Calculated properties

With BEEF-vdW, we obtain for Sc2GaAlN4 (I-4) (remark: doubtful: it includes the strain energy of another functional's geometry) an enthalpy of formation of -1.2 eV per atom. Calculations on tetragonal PoAlGaO4 (I-4m2) with SCAN+rVV10 yield a hole conductivity effective mass (directional harmonic mean) of 1.266 m_0. With mTASK, we obtain for tetragonal CdMg4O5 (I4/m) (remark: doubtful) a hole conductivity effective mass (directional harmonic mean) of 1.494 m_0. Calculations on hexagonal AgBa2LiAs2 (P-6m2) with GGA-PBEsol yield an enthalpy of formation of -0.9 eV per atom. Calculations on orthorhombic Pt8La2SrBa (Immm) with HSE yield a cell volume per atom of 24 Å³/atom. Calculations on hexagonal NbNaTe2 (P-6m2) with SCAN yield an electron effective mass of 0.49 m_0. Calculations on Mo3In (P4/mmm) with GGA-PBEsol yield a single-crystal elastic constant C13 of 149.6 GPa, a single-crystal elastic constant C33 of 219.7 GPa, a single-crystal elastic constant C44 of 104.6 GPa, a polarization-averaged intraband plasma energy of 3.629 eV, an ω_p (basal plane) of 3.959 eV and an intraband plasma frequency ω_p (E ∥ c) of 2.858 eV. With vdW-DF-cx, we obtain for LiTaIrIn (F-43m) a calculated smallest direct gap of 1.406 eV. With PET-MAD-S 1.6+D3(BJ) (machine-learned potential), we obtain for monoclinic Au2K6IBr3 (C2) a min. optical phonon freq. at Γ (imag. as negative) of 36.49 cm^-1. With r²SCAN, we obtain for tetragonal Sr2Se3 (I41md) (pressurized to 2 GPa) a cell volume per atom of 27 Å³/atom. Calculations on rhombohedral B5P2As2Sb (R3m) with PET-MAD-S 1.6 (machine-learned potential) yield a cell volume per atom of 14 Å³/atom. With r²SCAN, we obtain for rhombohedral Sc4Ba3O9 (R-3) (+4.5% biaxial strain parallel to (11-20)) a calculated smallest direct gap of 3.837 eV. With vdW-DF3-opt2, we obtain for rhombohedral BiCaSrSbO6 (R3) an electron effective mass of 0.56 m_0. With MACE-MPA-0 (machine-learned potential), we obtain for ScCdPd4 (F-43m) an incompressibility of 119 GPa. With rVV10, we obtain for monoclinic Ge2TiF8 (C2/m) an enthalpy of formation of -2.8 eV per atom. With LDA, we obtain for monoclinic Sc6Se3Te2O (C2/m) a calculated bandgap energy of 0.0 eV.